Simulation summary

When GeHfNbTi [P4mm, tetragonal] is calculated with r2SCAN+SOC, the density of states N(E) averaged over approximately E$_{F}$ ± 0.2 eV is 0.713 states/eV per atom and the average electron speed at the Fermi level is 3.415 10⁵ m/s.

When GaAlSe3 [Cmc21] (+2.4% biaxial strain in the (010) plane, other dimensions held) is calculated with rev-vdW-DF2, the direction-averaged hole mass m$_{h}$ (harmonic mean) is 0.423 mₑ, the strain energy E$_{s}$ is 11.19 meV atom⁻¹ and the direction-averaged in-plane stress σ$_{ip}$ (positive for tension) is 3.148 GPa.

When ordered Mg$_{0.5}$Zn$_{0.5}$Se [Pmn2$_{1}$, orthorhombic] is calculated with PET-MAD-S 1.6 (machine-learned potential), the average volume per atom is 24.5 A^3/atom.

We ran DFT (r2SCAN) on BeCd$_{3}$Se$_{2}$Te$_{2}$ [Pmm2, orthorhombic] and found that its elastic Debye temperature θ$_{D}$ is 198.3 K.

When Cr3In [Pm-3n] is calculated with SevenNet-0 (machine-learned potential), the average volume per atom is 14.0 A^3/atom.

When CoCu$_{3}$Nb$_{4}$Ta$_{4}$Ti$_{4}$ [P$\bar{4}$3m, cubic] is calculated with DFT (r2SCAN), the formation energy is 0.11 eV per atom.

When TiRhAuSn [F-43m] is calculated with PET-MAD-S 1.6 (machine-learned potential), the formation energy is -0.41 eV per atom.

When CdI2-type PdTe$_{2}$ (+3% biaxial strain in the (10-10) plane) is calculated with DFT (PBEsol), the density of states N(E) averaged over approximately E$_{F}$ ± 0.2 eV is 0.513 states/eV per atom, the average electron speed at the Fermi level is 6.250 10⁵ m/s, the strain energy E$_{s}$ is 12.03 meV atom⁻¹ and the direction-averaged in-plane stress σ$_{ip}$ (positive for tension) is 2.728 GPa.